According to BSE on r2SCAN, GaPSe2S2 (C2) has a linear dichroism of the S K edge of 0.43 Mb and a depth of the S K edge's first peak under the conduction band by the Bethe-Salpeter equation of 0.9 eV. At the BSE on r2SCAN level, silver mercury gallium sulfide (AgHg2GaS4) (I-42m) shows a linear dichroism of the S K edge of 0.04 Mb and a depth of the S K edge's first peak under the conduction band by the Bethe-Salpeter equation of -1.7 eV. At the BSE on r2SCAN level, YSI (Pmmn) shows a linear dichroism of the S K edge of 0.18 Mb and a depth of the S K edge's first peak under the conduction band by the Bethe-Salpeter equation of -1.6 eV. According to BSE on r2SCAN, sodium lead sulfide (Na2Pb3S4) (C2/m) has a linear dichroism of the S K edge of 0.13 Mb and a depth of the S K edge's first peak under the conduction band by the Bethe-Salpeter equation of -0.9 eV. According to BSE on r2SCAN, Pr3Si2S8I (C2/c) has a linear dichroism of the S K edge of 0.15 Mb and a depth of the S K edge's first peak under the conduction band by the Bethe-Salpeter equation of -0.6 eV. At the BSE on r2SCAN level, Cu2InAlS4 (I-4) shows a linear dichroism of the S K edge of 0.02 Mb and a depth of the S K edge's first peak under the conduction band by the Bethe-Salpeter equation of 0.2 eV. According to BSE on r2SCAN, Cu2PbSiS4 (P3221) has a linear dichroism of the S K edge of 0.06 Mb and a depth of the S K edge's first peak under the conduction band by the Bethe-Salpeter equation of -0.6 eV. According to BSE on r2SCAN, calcium lanthanum gallium sulfide (CaLaGa3S7) (P21) has a linear dichroism of the S K edge of 0.32 Mb and a depth of the S K edge's first peak under the conduction band by the Bethe-Salpeter equation of -2.2 eV. At the BSE on r2SCAN level, Au2GaBS4 (I-4) shows a linear dichroism of the S K edge of 0.06 Mb and a depth of the S K edge's first peak under the conduction band by the Bethe-Salpeter equation of -1.0 eV. At the BSE on r2SCAN level, praseodymium samarium sulfide (PrSmS3) (R-3) shows a linear dichroism of the S K edge of 0.02 Mb and a depth of the S K edge's first peak under the conduction band by the Bethe-Salpeter equation of -2.9 eV. According to BSE on r2SCAN, bismuth tin sulfide (Bi4SnS7) (P-3m1) has a linear dichroism of the S K edge of 0.22 Mb and a depth of the S K edge's first peak under the conduction band by the Bethe-Salpeter equation of -0.9 eV. At the BSE on r2SCAN level, GaCdSbS (R3m) shows a linear dichroism of the S K edge of 0.06 Mb and a depth of the S K edge's first peak under the conduction band by the Bethe-Salpeter equation of -1.5 eV. According to BSE on r2SCAN, Al2GeS (I-42d) has a linear dichroism of the S K edge of 0.08 Mb and a depth of the S K edge's first peak under the conduction band by the Bethe-Salpeter equation of -1.0 eV. According to BSE on r2SCAN, ScSbS3 (P21/m) has a linear dichroism of the S K edge of 0.48 Mb and a depth of the S K edge's first peak under the conduction band by the Bethe-Salpeter equation of -0.4 eV. According to BSE on r2SCAN, TaCu3Se3S (R3m) has a linear dichroism of the S K edge of 0.28 Mb and a depth of the S K edge's first peak under the conduction band by the Bethe-Salpeter equation of 0.9 eV. According to BSE on r2SCAN, defect chalcopyrite zinc gallium sulfide has a linear dichroism of the S K edge of 0.02 Mb and a depth of the S K edge's first peak under the conduction band by the Bethe-Salpeter equation of 0.5 eV.